Simulation summary

Calculations on barium metavanadate (C222, #21) with DFT (r2SCAN) yield a ρ of 3.92 g/cm³, a decomposition energy ΔE$_{d}$ (compound minus competing phases) of -14 meV atom⁻¹ and a cohesion energy of 6.00 eV/atom. Experiment gives Bi2Te2Se (R-3m) a density of 8.08 g/cm³ (kawazulite, calculated from X-ray cell). With r2SCAN+rVV10, we obtain for tetradymite-type Bi2Te2Se (R-3m) a ρ of 7.56 g/cm³, a decomposition energy ΔE$_{d}$ (compound minus competing phases) of -12 meV atom⁻¹ and a cohesion energy of 2.91 eV/atom. In experiments on CuTi2O2(PO4)2 (P21/c), the density is 3.729 g/cm³ (α, powder, calculated from X-ray cell, X-ray diffraction). Calculations on CuTi$_{2}$O$_{2}$(PO$_{4}$)$_{2}$ (P2$_{1}$/c, #14) with r2SCAN+U yield a ρ of 3.59 g/cm³ and a decomposition energy ΔE$_{d}$ (compound minus competing phases) of -2 meV atom⁻¹. Calculations on Li$_{2}$Tl$_{2}$GeTe$_{4}$ (Fmm2, #42) with r2SCAN+rVV10 yield a ρ of 6.39 g/cm³, a decomposition energy ΔE$_{d}$ (compound minus competing phases) of 21 meV atom⁻¹ and a cohesion energy of 2.98 eV/atom. Calculations on Sb$_{2}$TeSe$_{2}$ (R$\bar{3}$m, #166) with r2SCAN+rVV10 yield a ρ of 6.07 g/cm³, a decomposition energy ΔE$_{d}$ (compound minus competing phases) of 47 meV atom⁻¹ and a cohesion energy of 2.89 eV/atom. Calculations on Ti3CBi (Cmcm) with DFT (r2SCAN) yield a ρ of 7.49 g/cm³, a decomposition energy ΔE$_{d}$ (compound minus competing phases) of -7 meV atom⁻¹, a cohesion energy of 5.37 eV/atom and a Fermi-level density of states of 0.58 per eV per atom. With DFT (r2SCAN), we obtain for oP10-iron tetraboride a ρ of 4.63 g/cm³, a decomposition energy ΔE$_{d}$ (compound minus competing phases) of 14 meV atom⁻¹, a cohesion energy of 5.96 eV/atom and a Fermi-level density of states of 0.29 per eV per atom. Calculations on LiAsTeO$_{6}$ (P$\bar{3}$1c, #163) with DFT (r2SCAN) yield a ρ of 5.06 g/cm³, a decomposition energy ΔE$_{d}$ (compound minus competing phases) of -13 meV atom⁻¹ and a cohesion energy of 4.01 eV/atom. With DFT (r2SCAN), we obtain for Hf2NbIn (Fm-3m) a ρ of 11.42 g/cm³, a decomposition energy ΔE$_{d}$ (compound minus competing phases) of 93 meV atom⁻¹, a cohesion energy of 5.48 eV/atom and a Fermi-level density of states of 0.76 per eV per atom. With DFT (r2SCAN), we obtain for Cd$_{3}$BeTe$_{4}$ (P$\bar{4}$3m, #215) a ρ of 5.61 g/cm³, a decomposition energy ΔE$_{d}$ (compound minus competing phases) of 32 meV atom⁻¹ and a cohesion energy of 2.52 eV/atom. With r2SCAN+rVV10, we obtain for KSbP$_{2}$S$_{6}$ (P2$_{1}$, #4) a ρ of 2.82 g/cm³, a decomposition energy ΔE$_{d}$ (compound minus competing phases) of -28 meV atom⁻¹ and a cohesion energy of 3.51 eV/atom. Calculations on BaY$_{2}$Te$_{4}$ (Pnma, #62) with r2SCAN+rVV10 yield a ρ of 5.54 g/cm³, a decomposition energy ΔE$_{d}$ (compound minus competing phases) of -42 meV atom⁻¹ and a cohesion energy of 4.84 eV/atom. With DFT (r2SCAN), we obtain for LaAu2 (P6/mmm) (no spin) a ρ of 12.15 g/cm³, a cohesion energy of 4.46 eV/atom and a Fermi-level density of states of 0.723 per eV per atom. Calculations on Ce$_{5}$Zr$_{3}$O$_{16}$ (C222, #21) with DFT (r2SCAN) yield a ρ of 6.67 g/cm³, a decomposition energy ΔE$_{d}$ (compound minus competing phases) of 42 meV atom⁻¹ and a cohesion energy of 7.12 eV/atom. Calculations on ScAg2 (I4/mmm) with DFT (r2SCAN) yield a ρ of 7.78 g/cm³, a decomposition energy ΔE$_{d}$ (compound minus competing phases) of -56 meV atom⁻¹, a cohesion energy of 3.54 eV/atom and a Fermi-level density of states of 0.37 per eV per atom. Calculations on CaLaGa$_{3}$OS$_{6}$ (P2$_{1}$, #4) with r2SCAN+rVV10 yield a ρ of 3.81 g/cm³, a decomposition energy ΔE$_{d}$ (compound minus competing phases) of 3 meV atom⁻¹ and a cohesion energy of 4.76 eV/atom. With r2SCAN+rVV10, we obtain for B$_{2}$CS (I$\bar{4}$2d, #122) a ρ of 3.10 g/cm³, a decomposition energy ΔE$_{d}$ (compound minus competing phases) of 51 meV atom⁻¹ and a cohesion energy of 6.10 eV/atom. Calculations on Sb2TeS2 (R3m) with vdW-DF-cx yield a ρ of 5.52 g/cm³ and a decomposition energy ΔE$_{d}$ (compound minus competing phases) of 22 meV atom⁻¹. With r2SCAN+U, we obtain for MgNiGe$_{2}$O$_{6}$ (R3, #146) a ρ of 5.57 g/cm³ and a decomposition energy ΔE$_{d}$ (compound minus competing phases) of 16 meV atom⁻¹. With DFT (r2SCAN), we obtain for La$_{2}$CuBi$_{4}$ (P$\bar{4}$m2, #115) a ρ of 9.29 g/cm³, a decomposition energy ΔE$_{d}$ (compound minus competing phases) of 14 meV atom⁻¹, a cohesion energy of 3.72 eV/atom and a Fermi-level density of states of 0.43 per eV per atom. With DFT (r2SCAN), we obtain for Tl$_{2}$BaO$_{2}$ (R$\bar{3}$m, #166) a ρ of 8.32 g/cm³, a decomposition energy ΔE$_{d}$ (compound minus competing phases) of 17 meV atom⁻¹ and a cohesion energy of 3.89 eV/atom. Calculations on cobalt tantalate (P4$_{2}$/mnm, #136) with r2SCAN+U yield a ρ of 8.31 g/cm³ and a decomposition energy ΔE$_{d}$ (compound minus competing phases) of -42 meV atom⁻¹. Calculations on SrCr$_{2}$O$_{6}$ (C2/m, #12) with r2SCAN+U yield a ρ of 4.19 g/cm³ and a decomposition energy ΔE$_{d}$ (compound minus competing phases) of 196 meV atom⁻¹. Calculations on LaYAl$_{4}$ (F$\bar{4}$3m, #216) with DFT (r2SCAN) yield a ρ of 4.35 g/cm³, a decomposition energy ΔE$_{d}$ (compound minus competing phases) of 28 meV atom⁻¹, a cohesion energy of 4.27 eV/atom and a Fermi-level density of states of 0.81 per eV per atom. With DFT (r2SCAN), we obtain for PrMgGa (P$\bar{6}$2m, #189) a ρ of 5.28 g/cm³, a decomposition energy ΔE$_{d}$ (compound minus competing phases) of -54 meV atom⁻¹ and a Fermi-level density of states of 0.13 per eV per atom. Experiment gives ZrSiO4 (I41/a) a density of 5.19 g/cm³ (scheelite type). With DFT (r2SCAN), we obtain for scheelite-type zirconium silicate a ρ of 5.15 g/cm³, a decomposition energy ΔE$_{d}$ (compound minus competing phases) of 69 meV atom⁻¹ and a cohesion energy of 6.97 eV/atom. Calculations on AgSn2Te3 (Immm) with r2SCAN+rVV10 yield a ρ of 7.04 g/cm³, a decomposition energy ΔE$_{d}$ (compound minus competing phases) of 14 meV atom⁻¹, a cohesion energy of 3.16 eV/atom and a Fermi-level density of states of 0.34 per eV per atom. With DFT (r2SCAN), we obtain for Ni$_{6}$ZnSb (P$\bar{6}$m2, #187) a ρ of 9.49 g/cm³, a decomposition energy ΔE$_{d}$ (compound minus competing phases) of 24 meV atom⁻¹, a cohesion energy of 4.10 eV/atom and a Fermi-level density of states of 0.63 per eV per atom. With DFT (r2SCAN), we obtain for Hf2MoIn (P4/mmm) a ρ of 11.84 g/cm³, a decomposition energy ΔE$_{d}$ (compound minus competing phases) of -67 meV atom⁻¹, a cohesion energy of 5.50 eV/atom and a Fermi-level density of states of 0.50 per eV per atom. Calculations on barium digermanate (Cmce, #64) with DFT (r2SCAN) yield a ρ of 6.13 g/cm³, a decomposition energy ΔE$_{d}$ (compound minus competing phases) of 29 meV atom⁻¹ and a cohesion energy of 5.24 eV/atom. With r2SCAN+rVV10, we obtain for Pm6HgS4 (Cmcm) a ρ of 7.15 g/cm³, a decomposition energy ΔE$_{d}$ (compound minus competing phases) of -11 meV atom⁻¹ and a Fermi-level density of states of 0.44 per eV per atom. With DFT (r2SCAN), we obtain for KPaO3 (Pm-3m) a ρ of 6.39 g/cm³, a decomposition energy ΔE$_{d}$ (compound minus competing phases) of -63 meV atom⁻¹ and a cohesion energy of 6.52 eV/atom.